Relaxed structures from a DFT study of a recoiling S atom in MoS2; 2H polytype, bonded to 3 Mo, 150-atom cell at 0 K, at r2SCAN+rVV10's lattice, 47° from pointing at a bonded neighbour, on a line that passes 0.2 Å from the S atom 3.1 Å ahead

They can include metastable forms, forms that only their symmetry keeps from distorting, and reference structures, such as a clean host or a free molecule. Many lattices were held, and may come from another functional. Learned potentials proposed many of the starting structures, and made any amorphous part.

A supercell after a recoil (50 Mo and 100 S atoms), relaxed in r2SCAN:
150
Lattice="6.3464 5.4961 -12.4355 1.5866 8.2442 12.4355 15.8659 0 0" pbc="T T T"
S 7.952 6.408 -10.763
S 11.124 6.426 -10.754
S 14.288 6.426 -10.754
S 17.458 6.41 -10.76
S 20.636 6.397 -10.766
Mo 7.948 4.582 -9.199
Mo 11.12 4.578 -9.217
Mo 14.291 4.579 -9.216
Mo 17.462 4.581 -9.198
Mo 20.638 4.582 -9.187
Mo 9.529 7.323 -9.195
Mo 12.705 7.325 -9.18
Mo 15.879 7.324 -9.193
Mo 19.051 7.326 -9.214
Mo 22.224 7.326 -9.22
S 9.546 3.674 -7.653
S 12.706 3.661 -7.669
S 15.866 3.673 -7.651
S 7.934 6.415 -7.655
S 11.115 6.392 -7.65
S 17.471 6.411 -7.654
S 20.642 6.426 -7.659
S 6.368 3.703 -7.618
S 19.042 3.703 -7.616
S 14.296 6.393 -7.648
S 4.775 4.53 -4.717
S 7.948 4.531 -4.714
S 9.575 7.353 -4.711
S 19.008 7.353 -4.719
S 7.984 10.095 -4.707
S 20.598 10.097 -4.712
S 11.141 4.566 -4.628
S 14.291 4.579 -4.597
S 17.442 4.566 -4.631
S 12.728 7.34 -4.605
S 15.852 7.34 -4.61
S 11.141 10.087 -4.597
S 14.29 10.085 -4.571
S 17.441 10.089 -4.604
Mo 4.718 6.382 -3.256
Mo 7.996 6.382 -3.252
Mo 6.357 9.218 -3.24
Mo 3.189 3.659 -3.101
Mo 6.36 3.69 -3.118
Mo 9.531 3.658 -3.097
Mo 15.878 3.662 -3.051
Mo 11.121 6.414 -3.095
Mo 17.462 6.416 -3.101
Mo 9.508 9.144 -3.111
Mo 19.075 9.144 -3.118
Mo 12.706 3.662 -3.05
Mo 14.292 6.409 -3.042
Mo 12.704 9.155 -3.033
Mo 15.879 9.155 -3.038
S 6.354 7.323 -2.003
S 4.772 4.652 -1.599
S 7.945 4.652 -1.596
S 9.467 7.289 -1.591
S 19.113 7.291 -1.596
S 7.884 10.038 -1.585
S 20.694 10.037 -1.588
S 12.706 1.831 -1.49
S 15.877 1.832 -1.49
S 3.186 1.859 -1.501
S 6.359 1.885 -1.514
S 9.533 1.856 -1.5
S 11.098 4.59 -1.528
S 14.293 4.576 -1.49
S 17.488 4.592 -1.533
S 12.684 7.311 -1.497
S 15.902 7.313 -1.501
S 11.073 10.048 -1.508
S 17.51 10.047 -1.515
S 14.293 10.063 -1.468
S 6.356 7.27 -0.121
S 3.207 3.678 1.718
S 9.509 3.679 1.721
S 12.691 3.67 1.677
S 15.89 3.67 1.673
S 11.094 6.419 1.72
S 14.291 6.416 1.677
S 17.488 6.419 1.717
S 9.51 9.141 1.744
S 19.075 9.142 1.743
S 12.693 9.153 1.681
S 15.891 9.155 1.679
S 7.944 11.881 1.712
S 11.112 11.896 1.679
S 14.293 11.907 1.661
S 17.473 11.898 1.678
S 20.642 11.881 1.712
S 6.358 3.694 1.751
S 6.359 9.189 1.836
S 4.738 6.392 1.852
S 7.979 6.391 1.852
Mo 14.291 4.578 3.223
Mo 12.708 7.326 3.243
Mo 15.874 7.328 3.24
Mo 14.292 10.075 3.219
Mo 4.763 4.563 3.335
Mo 7.951 4.563 3.337
Mo 11.119 4.577 3.258
Mo 17.461 4.577 3.254
Mo 9.55 7.328 3.334
Mo 19.032 7.329 3.332
Mo 7.954 10.088 3.324
Mo 11.122 10.075 3.252
Mo 17.462 10.077 3.251
Mo 20.629 10.088 3.324
Mo 6.358 7.328 3.367
S 3.151 3.633 4.825
S 9.562 3.633 4.831
S 15.863 3.648 4.78
S 12.72 3.653 4.779
S 11.158 6.399 4.831
S 14.292 6.405 4.783
S 17.422 6.4 4.826
S 12.722 9.164 4.787
S 15.862 9.165 4.785
S 6.356 3.622 4.861
S 4.749 6.401 4.9
S 7.966 6.401 4.902
S 6.359 9.187 4.892
S 9.565 9.182 4.854
S 19.018 9.182 4.853
S 3.205 7.338 7.833
S 12.681 7.34 7.827
S 15.876 7.35 7.81
S 4.771 10.046 7.828
S 7.947 10.047 7.833
S 11.12 10.048 7.828
S 14.291 10.074 7.839
S 17.463 10.073 7.84
S 6.364 7.32 7.866
S 9.522 7.321 7.864
Mo 1.602 6.409 9.343
Mo 14.284 6.409 9.34
Mo 4.767 6.41 9.403
Mo 7.945 6.41 9.426
Mo 11.121 6.41 9.398
Mo 3.185 9.159 9.394
Mo 6.357 9.162 9.399
Mo 9.535 9.162 9.399
Mo 12.706 9.158 9.393
Mo 15.877 9.159 9.387
S 3.162 7.316 10.939
S 12.724 7.314 10.936
S 15.875 7.301 10.909
S 6.348 7.335 10.967
S 9.542 7.333 10.966

A supercell after a recoil (50 Mo and 100 S atoms), relaxed in r2SCAN:
150
Lattice="6.3464 5.4961 -12.4355 1.5866 8.2442 12.4355 15.8659 0 0" pbc="T T T"
S 14.242 6.389 -10.778
S 17.42 6.391 -10.781
S 20.589 6.383 -10.757
S 7.878 6.358 -10.724
S 11.055 6.375 -10.736
Mo 7.901 4.558 -9.16
Mo 11.084 4.559 -9.181
Mo 14.252 4.561 -9.219
Mo 17.418 4.555 -9.231
Mo 20.59 4.557 -9.202
Mo 9.451 7.253 -9.152
Mo 12.661 7.311 -9.219
Mo 15.831 7.306 -9.228
Mo 18.995 7.298 -9.209
Mo 22.154 7.286 -9.18
S 15.844 3.641 -7.675
S 18.994 3.618 -7.681
S 14.253 6.398 -7.672
S 17.406 6.379 -7.671
S 6.302 3.664 -7.615
S 9.508 3.656 -7.613
S 12.686 3.656 -7.641
S 7.864 6.375 -7.599
S 11.102 6.391 -7.632
S 20.562 6.375 -7.643
S 7.951 4.624 -4.626
S 11.151 4.595 -4.615
S 14.32 4.602 -4.603
S 17.495 4.604 -4.612
S 4.835 4.65 -4.612
S 9.535 7.357 -4.636
S 12.742 7.356 -4.61
S 15.914 7.355 -4.603
S 19.141 7.357 -4.609
S 7.966 10.07 -4.637
S 11.145 10.099 -4.603
S 14.321 10.101 -4.589
S 17.498 10.093 -4.588
S 20.672 10.069 -4.625
Mo 3.223 3.699 -3.065
Mo 6.393 3.717 -3.057
Mo 9.556 3.692 -3.066
Mo 12.733 3.685 -3.053
Mo 15.91 3.687 -3.054
Mo 7.977 6.445 -3.096
Mo 11.146 6.434 -3.073
Mo 14.324 6.434 -3.052
Mo 17.512 6.435 -3.064
Mo 4.851 6.461 -3.058
Mo 6.398 9.179 -3.096
Mo 9.539 9.168 -3.071
Mo 19.11 9.172 -3.053
Mo 12.73 9.178 -3.048
Mo 15.91 9.178 -3.041
S 6.46 7.392 -1.63
S 3.211 1.867 -1.502
S 6.383 1.874 -1.499
S 9.558 1.868 -1.496
S 12.733 1.855 -1.495
S 15.907 1.854 -1.499
S 4.809 4.637 -1.514
S 7.985 4.643 -1.512
S 11.141 4.609 -1.514
S 14.321 4.601 -1.499
S 17.503 4.607 -1.51
S 9.546 7.331 -1.521
S 12.727 7.342 -1.503
S 15.919 7.34 -1.5
S 19.116 7.338 -1.511
S 7.95 10.094 -1.521
S 11.125 10.086 -1.506
S 14.315 10.09 -1.486
S 17.509 10.086 -1.495
S 20.708 10.089 -1.511
S 5.576 6.857 0.866
S 3.939 5.935 1.39
S 6.294 3.639 1.648
S 18.995 9.121 1.643
S 3.019 3.478 1.695
S 9.503 3.642 1.658
S 12.654 3.642 1.685
S 15.789 3.618 1.703
S 8.083 6.412 1.67
S 11.11 6.401 1.703
S 14.209 6.384 1.715
S 17.22 6.364 1.694
S 12.666 9.141 1.716
S 15.811 9.129 1.695
S 9.533 9.162 1.719
S 6.423 9.277 1.667
S 7.929 11.909 1.7
S 11.081 11.889 1.715
S 14.241 11.883 1.684
S 17.415 11.883 1.654
S 20.601 11.896 1.652
Mo 6.441 7.375 3.119
Mo 4.632 4.453 3.174
Mo 7.902 4.572 3.186
Mo 11.073 4.556 3.24
Mo 18.87 7.278 3.171
Mo 20.606 10.046 3.182
Mo 17.424 10.053 3.211
Mo 14.22 4.545 3.263
Mo 17.361 4.523 3.262
Mo 9.547 7.318 3.273
Mo 12.66 7.307 3.278
Mo 15.772 7.303 3.282
Mo 7.94 10.098 3.27
Mo 11.096 10.068 3.276
Mo 14.254 10.063 3.253
S 4.746 6.4 4.551
S 6.295 3.663 4.743
S 19.015 9.112 4.738
S 3.11 3.615 4.807
S 9.461 3.641 4.761
S 12.634 3.618 4.798
S 15.796 3.612 4.819
S 7.899 6.394 4.755
S 11.087 6.371 4.826
S 14.22 6.372 4.836
S 17.385 6.376 4.805
S 6.316 9.133 4.752
S 9.51 9.153 4.833
S 12.683 9.151 4.823
S 15.851 9.163 4.801
S 6.388 7.349 7.844
S 12.721 7.349 7.838
S 3.221 7.351 7.822
S 15.9 7.357 7.822
S 4.806 10.101 7.829
S 7.972 10.104 7.843
S 11.139 10.091 7.836
S 14.313 10.094 7.837
S 17.493 10.098 7.832
S 9.555 7.346 7.852
Mo 1.625 6.431 9.361
Mo 4.795 6.433 9.387
Mo 7.97 6.433 9.403
Mo 11.148 6.43 9.398
Mo 14.323 6.429 9.371
Mo 3.215 9.183 9.381
Mo 6.383 9.187 9.39
Mo 9.558 9.185 9.395
Mo 12.729 9.181 9.392
Mo 15.906 9.182 9.384
S 3.202 7.346 10.931
S 12.743 7.345 10.942
S 15.91 7.342 10.923
S 6.376 7.353 10.948
S 9.56 7.351 10.952
